Calculated properties

Calculations on ClCsGeO6 (P312) (-0.8% [11-20] uniaxial strain) with MACE-MPA-0 (machine-learned potential) yield an energy relative to the unstrained structure of -2.249 meV/atom and a uniaxial normal stress (compression negative) of 1.033 GPa.
With PBEsol, we obtain for ordered W1.5Mo0.5CuAl5 (P4/mmm) ((001) biaxial strain, ε = +0.5%) an energy relative to the unstrained structure of 0.808 meV/atom and a mean in-plane normal stress in the tension-positive convention of 1.872 GPa.
With PBEsol, we obtain for LaTaO4 (Cmc21) (+2.25% shear strain between [001] and [100]) an energy relative to the unstrained structure of 2.121 meV/atom and a shear stress of 2.231 GPa.
Calculations on Al5Cu3Pt2 (P4/mmm) (+2.4% [110] uniaxial strain) with MACE-MPA-0 (machine-learned potential) yield an energy relative to the unstrained structure of 2.509 meV/atom and a uniaxial normal stress (compression negative) of 2.377 GPa.
With MEAM (force field), we obtain for Mn4Ni5 (I4/mmm) ((001) biaxial strain, ε = +1.5%) (remark: not the ground state) an energy relative to the unstrained structure of 2.924 meV/atom and a mean in-plane normal stress in the tension-positive convention of 2.619 GPa.
Calculations on Cr2B (Fddd) (+3% uniaxial strain along [100]) with PET-MAD-S 1.6 (machine-learned potential) yield an energy relative to the unstrained structure of 10.58 meV/atom and a uniaxial normal stress (compression negative) of 11.99 GPa.
Calculations on ordered GaP0.5As0.375Sb0.125 (P3m1) (-1% [11-20] uniaxial strain) with optPBE-vdW yield an energy relative to the unstrained structure of 0.857 meV/atom and a uniaxial normal stress (compression negative) of -1.100 GPa.
With PET-OMAD-S (machine-learned potential), we obtain for Hf4MoNb4 (I4/mmm) (+2.4% [100] uniaxial strain) an energy relative to the unstrained structure of 2.739 meV/atom and a uniaxial normal stress (compression negative) of 2.018 GPa.
With r2SCAN, we obtain for ordered Hf0.25Ti0.75Se2 (C2/m) ((001) biaxial strain, ε = -0.75%) an energy relative to the unstrained structure of 0.999 meV/atom and a mean in-plane normal stress in the tension-positive convention of -0.793 GPa.
With PBEsol, we obtain for Pb3Cd2Se5 (R-3m) (+2% uniaxial strain along [11-20]) an energy relative to the unstrained structure of 1.779 meV/atom and a uniaxial normal stress (compression negative) of 1.148 GPa.
Calculations on Co2Ru4Ni6Cu3 (C2/m) (-2.25% uniaxial strain along [010]) with HSE12 (remark: doubtful) yield an energy relative to the unstrained structure of 2.726 meV/atom and a uniaxial normal stress (compression negative) of -3.890 GPa.
Calculations on CsCoCl3 (P63/mmc) (+1.5% biaxial strain in the (0001) plane) with PBEsol (remark: doubtful) yield an energy relative to the unstrained structure of 1.101 meV/atom.
Calculations on Al3Hf4 (P6/mmm) ((0001) biaxial strain, ε = +1.5%) with PET-OMat-S (machine-learned potential) yield an energy relative to the unstrained structure of 4.708 meV/atom and a mean in-plane normal stress in the tension-positive convention of 2.760 GPa.
Calculations on Br2Li4O (I4/mmm) ((110) biaxial strain, ε = +2%) with r2SCAN-L (remark: doubtful: the differences between the cells may be largely numerical noise or rounding) yield an energy relative to the unstrained structure of 1.523 meV/atom.
With PBEsol, we obtain for ordered Zn0.5Cd0.5GePAs (C2) (+4.5% [010]/[100] shear strain) an energy relative to the unstrained structure of 7.164 meV/atom and a shear stress of 2.284 GPa.
Calculations on Ge7Si (Cm) (+1.5% uniaxial strain along [100]) with LDA yield an energy relative to the unstrained structure of 2.143 meV/atom and a uniaxial normal stress (compression negative) of 2.078 GPa.